1. aluminum nitride (P63mc), cleavage on the (10-14) plane, w-structure, cut plane between atomic layers spaced by 0.38 Å, Al termination on both sides: DFT-r2SCAN (remark: not checked against measurements; may depend on the slab's thickness) rigid W_sep (both faces together, unrelaxed) 8.07 J/m², rigid separation energy per cut bond 3.09 eV
2. reaction Ir(C2H4)2(acac)* → Ir(C2H4)2* + acac* on Ir(211) precovered with 7.7 CO per nm², 1.82 nm² cell, acac: acetylacetonate: RPBE//rev-vdW-DF2 (remark: the barrier may be too high, as the path starts above the reactants' lowest state; DFT didn't follow the whole path; the reactant is unbound in this method, so this means little) barrier height from the adsorbed reactant to the transition state 0.84 eV
3. the aqueous cleavage of the Ge-N bond of GeF3-NHGe(OH)3 (a cluster model of the oxidised surface of a nitride of Ge) by HF2⁻, 3 further explicit waters, etchant at 1 mol/L, associative path: LC-ωPBE-D3(BJ)/SMD//B3LYP-D4 (remark: this method missed its lab check) G(TS4) − G(separated reactants), Ge-F forms, H transfer, 25 °C -20.5 kJ/mol, Gibbs free energy of the fourth intermediate (adduct) relative to the separated reactants at 25 °C -81.0 kJ/mol, free energy of TS5 (2 H transfers) relative to isolated reactants at 25 °C -61.0 kJ/mol, free-energy difference at 25 °C (fifth intermediate, an adduct, minus separated reactants) -82.6 kJ/mol, Gibbs energy of the sixth transition state relative to the separated reactants (Ge-N breaks and H transfer, 25 °C) -31.5 kJ/mol, G(product complex) − G(separated reactants) at 25 °C -102.2 kJ/mol
4. 1L PbGeSSe (SnS-type, top Ge/Se, bottom Pb/S), homogeneous ferroelectric switching, lattice constants fixed, s the path length over all atoms: r2SCAN+rVV10 (remark: not checked against measurements) energy at reaction coordinate s = 0.09 Å with respect to the initial structure 9.2 meV per 4-atom cell, energy at reaction coordinate s = 0.17 Å with respect to the initial structure 27.5 meV per 4-atom cell, energy at reaction coordinate s = 0.28 Å with respect to the initial structure 57.9 meV per 4-atom cell, energy at reaction coordinate s = 0.37 Å with respect to the initial structure 77.2 meV per 4-atom cell, energy at reaction coordinate s = 0.47 Å with respect to the initial structure 86.1 meV per 4-atom cell, energy at reaction coordinate s = 0.61 Å with respect to the initial structure 70.8 meV per 4-atom cell
5. monoclinic HfO2 (P21/c), Al on Hf's site next to interstitial Cu, charge -1, spin 1/2, about C1 symmetry, nucleus: Cu with 2 O at 1.92 to 1.95 Å, 1 Al at 2.53 Å and 3 Hf at 2.60 to 2.84 Å, part of the defect and with the most spin: r2SCAN on HSE06 geometries (remark: this charge is never the stable one) integrated spin magnetization in the atom's Voronoi volume 0.259 electrons
6. amorphous indium gallium zinc oxide with an atomic ratio of In:Ga:Zn = 1:1:4, O atom (bonded to 2 In and 2 Zn; 2.91 Å from the defect) at an O vacancy holding two H (charge +2; as one H on metal and a hydroxyl; the missing O was bonded to 2 In and 2 Zn; nearest metals In at 1.9 Å, Zn at 2.1 Å, Zn at 2.2 Å, Ga at 3.1 Å and In at 3.2 Å): DFT-r2SCAN (remark: not checked against measurements; a learned potential made the glass; without the cell's charged background, about 0.2 eV higher per unit of positive charge; with the core hole its sign may differ) O 1s BE shift (initial state only) vs. mean O BE of the defect-free film 0.04 eV, initial-state O 1s core-level shift (CLS) from the same atom's binding energy in the pristine structure 0.26 eV
7. monoclinic zirconia, germanium substitutional on zirconium, neutral charge state, 1e20 cm⁻³, cell setting with a < b < c: PBEsol (partly with r2SCAN force constants) + T-matrix and Boltzmann transport (remark: the same calculation in r2SCAN missed its lab check; the host's anharmonic force constants fit less well than usual) lattice thermal conductivity κ_lat in the [100] direction at 300 K 9.56 W m⁻¹ K⁻¹, κL along b at 300 K 11.2 W m⁻¹ K⁻¹, phonon thermal conductivity normal to the (001) plane at 300 K 8.52 W m⁻¹ K⁻¹
8. hydroxylated (0001) surface of wurtzite ZnO with 5.6 bridging OH groups per nm², surface O atom (bonded to 2 H and Zn; donating an H bond to F, donating an H bond to O; 0.5 Å above the adsorbate-free surface's top heavy atom) beside intact adsorbed MoF6, coverage = 0.92/nm2: r2SCAN+rVV10 (remark: the slab has an unscreened polarization field; partly dissociated, with a bond stretched by over 18%; a bond of the surface opens) d_min(O–H) 0.98 Å, length of the longest oxygen–hydrogen bond 0.99 Å, oxygen–zinc bond length 2.01 Å, H···F distance as donor D in D–H···F 1.69 Å, H···O distance as donor D in D–H···O 1.71 Å
9. amorphous indium gallium zinc oxide with an atomic ratio of In:Ga:Zn = 1:3:6, O atom (bonded to 1 In and 3 Zn at 1.92 to 2.10 Å), quenched structure 6, no defects: DFT-r2SCAN (remark: such values missed their lab check; a learned potential made the glass) nuclear quadrupole coupling constant C_Q of ¹⁷O 2.80 MHz, asymmetry ηQ of the quadrupole coupling tensor 0.89
10. non-crystalline Ga-Zn oxide of metal composition Ga:Zn = 5:1, Zn atom (bonded to 6 O at 1.93 to 2.41 Å), quenched structure 3, no defects: HSE06 on r2SCAN geometries (remark: such values missed their lab check; a learned potential made the glass) ⁶⁷Zn quadrupole coupling C_Q (eQV_zz/h) -22.9 MHz
11. alpha-alumina, pair made of a lanthanum substitutional on aluminum and a zinc substitutional on aluminum, most stable configuration of each charge state: DD-r2SCAN (remark: the supercell may bias an open shell's anisotropy; not checked against measurements) slope of the defect formation energy versus biaxial strain in the (001) plane (tensile positive) for charge state 0 -744 meV/%, lowest slope of formation energy vs. tensile strain among defect orientations, uniaxial stress along [100], charge 0 -324 meV/%, strain sensitivity of the defect formation energy under [100] uniaxial tensile stress, signed maximum over orientations (q = 0) -222 meV/%
12. nickel interstitial in amorphous ZrSiO4, charge state +2, averaged over cells: DFT-r2SCAN (remark: not checked against measurements; a learned potential made the glass) migration energy barrier to a distance of 10 Å, referenced to the lowest site 1.96 eV
13. Si(110), with one H on each top Si atom, etch step (*Si)(*SiH)2SiH + I(g) → (*Si)(*SiH)2Si• + HI(g) (I• taking H), 1.25 nm² cell: rev-vdW-DF2//r2SCAN+rVV10 (remark: not checked against measurements; without the halogen atom's spin-orbit coupling) adsorption energy ΔE_ads of the unreacted species (more negative = more strongly bound) -0.61 eV, reaction energy from separated reactants to separated products 0.02 eV
14. indium gallium zinc oxide (R3m), arsenic substitutional on zinc, modeled as ordered, net charge +1 per defect, ignoring phonon scattering by free carriers, mean over all directions: HSE06 (partly with r2SCAN force constants) + T-matrix and Boltzmann transport (remark: the same calculation in r2SCAN missed its lab check on dopants that give free carriers; the defect's scattering is probably a little low; the real, disordered material conducts heat much less well) critical defect concentration for a 50% drop in κL at 300 K 3.1e+20 cm^-3
15. F solute at the Σ7(0001) twist GB in hcp Ru, Ru-site substitution, solute areal density 0.75 nm⁻²: LAK + Landauer transport (remark: the same calculation in r2SCAN missed its lab check on pure metals' clean boundaries; may not be converged) ΔRA relative to the clean boundary -0.006 fΩ m², specific resistance (resistance × area) 0.628 fΩ m², R̄ 51.5 %, areal Landauer conductance 0.8209 ×10¹⁵ S/m²
16. Co(CH3N(CH3)CH2CHN(CH3)CH3)Cl2 adsorbed on Co(0001): r2SCAN+rVV10//rev-vdW-DF2 (remark: the same calculation in rev-vdW-DF2 missed its lab check; some starts fell apart, so it may be short-lived) energy of formation from Co(s), CH4(g), NH3(g), HCl(g) and H2(g) 3.35 eV
17. α-cristobalite SiO2(101) slab terminated by 4.9 single Si–OH groups per nm² of surface, etch step (*O)SiF3 + HF(g) + NH3(g) → *OH + NH3(g) + SiF4(g) (HF breaking the last Si-O back bond, with NH3 as the proton's relay), 1.63 nm² slab model: HSE06-D3(BJ)//r2SCAN+rVV10 with a ωB97M-V cluster correction (remark: r2SCAN+rVV10 missed its lab check on barriers; a barrierless path may exist; a higher saddle may lie on the way; a lower path may exist; the saddle covers only a later part of the step; the saddle covers only part of the step) back-reaction barrier from an intermediate 0.45 eV
18. molybdenum disilicide (I4/mmm), vacancy-mediated migration of niobium, Mo-site substitutional–vacancy pair, vacancy also on the Mo site: DFT-r2SCAN (remark: a structure wasn't relaxed in its final electronic state) Q_Bader(Nb), lowest-energy state 0.77 e, magnetic moment of Nb in the lowest-energy state 0 Bohr magnetons, defect relaxation volume in the ground state 0.4 Å3, d_min(Nb-Si) in the lowest-energy configuration 2.61 Å, d_min(Nb-Mo) in the lowest-energy configuration 3.21 Å
19. non-crystalline Ga-Zn oxide of metal composition Ga:Zn = 2:1, O atom (bonded to 3 Ga at 1.83 to 2.03 Å), quenched structure 7, no defects: DFT-r2SCAN (remark: such values missed their lab check; a learned potential made the glass) nuclear quadrupole coupling constant C_Q of ¹⁷O 5.88 MHz, asymmetry ηQ of the quadrupole coupling tensor 0.62
20. SiCl2SiCl3–Cl bond-breaking step Si2Cl6* → SiCl2SiCl3* + Cl* on Si-terminated NbSi2(10-12) with 6.5 CH3 nm⁻² preadsorbed, lateral cell area: 1.53 nm²: harmonic transition-state theory on RPBE//rev-vdW-DF2 (remark: the surface itself rearranges; the layer rearranges into a higher form than its reference, and a lower one may exist; may include a further rebuilding of the surface; no saddle, and the path may rise further; may be too fast, as any rise to the separated fragments isn't counted; the reactant is unbound in this method, so this means little) log₁₀ of the forward rate constant kf (s⁻¹) at 200 °C -20.9, log₁₀ of the forward rate constant kf (s⁻¹) at 300 °C -15.3, log₁₀ of the forward rate constant kf (s⁻¹) at 400 °C -11.3
21. elementary step *Al(CH2CHCH2)(N(CH3)2) → *Al(CH2CHCH2) + *N(CH3)2 on the Al termination of Ni2Al3(10-11): harmonic transition-state theory on optB88-vdW//rev-vdW-DF2 (remark: the same calculation in rev-vdW-DF2 missed its lab check on barriers) log₁₀ of the forward rate constant kf (s⁻¹) at 200 °C 4.6, log₁₀ of the forward rate constant kf (s⁻¹) at 300 °C 6.1, log₁₀ of the forward rate constant kf (s⁻¹) at 400 °C 7.2, log₁₀(k_−1/s⁻¹), reverse step, per site with θ = 1 for each reacting adsorbate, T = 300 °C 8.0
22. amorphous In-Zn oxide (In:Zn = 5:1), O atom (bonded to 3 In and 1 Zn at 2.01 to 2.31 Å), defect-free, quenched sample 3: HSE06 on r2SCAN geometries (remark: such values missed their lab check; a learned potential made the glass) nuclear quadrupole coupling constant C_Q of ¹⁷O -1.82 MHz
23. yttrium-doped ZrO2 in the polar Pca2_1 phase, Y on 12.5% of cation sites with compensating V_O on 3.12% of O sites, in-plane lattice fixed to the polar phase's (001) plane at +2% biaxial strain, most stable orientation of this phase, one Zr28Y4O62 special quasirandom structure: r2SCAN+rVV10 (remark: not checked against measurements; a more distorted form of the stress-free polar phase is lower) relative energy with respect to the ferroelectric Pca2_1 film -16.4 meV per formula unit
24. decomposition of SiH3N(CH3)2* to N(CH3)2* + SiH3* on PF3-covered Ni/Si-terminated NiSi(111) at 2.6 PF3/nm², lateral cell area: 1.16 nm²: harmonic transition-state theory on rev-vdW-DF2 (remark: this method missed its lab check on clean surfaces' barriers; the layer rearranges into a higher form than its reference, and a lower one may exist; an adsorbed state may be short-lived; the saddle has no imaginary mode on a rigid slab; may be too fast, as any rise to the separated fragments isn't counted) log₁₀ of the forward rate constant kf (s⁻¹) at 200 °C 10.5, log₁₀ of the forward rate constant kf (s⁻¹) at 300 °C 11.0, log₁₀ of the forward rate constant kf (s⁻¹) at 400 °C 11.3